1. HfAl₃C₂N₂ (C2/m): HSE06 V/N 10 Å³ per atom
2. Au₄Ga₃P₃ (P3m1): AM05 V/N 19 Å³ per atom
3. C₆H₁₂Se₂ (P-1): HSE06+D3(BJ) V/N 10 Å³ per atom
4. SnTaVS6 (P-31m): rev-vdW-DF2 (remark: not the ground state) V/N 20 Å³ per atom
5. Sc₆AlN₇ (I4/mmm), external pressure of 1.5 GPa: PET-OMat-S (machine-learned potential) V/N 11 Å³ per atom
6. HfZrMn₃Ge₄ (Fmm2): MACE-MPA-0 (machine-learned potential) V/N 16 Å³ per atom
7. Hf₂MoCo₆Al₃ (P4/mmm): MACE-MPA-0 (machine-learned potential) (remark: doubtful: it relaxed to a cell whose proportions differ from the given one's by over 8%) V/N 13 Å³ per atom
8. Mg₂HgBeTe₄ (P3m1): HSE06 V/N 31 Å³ per atom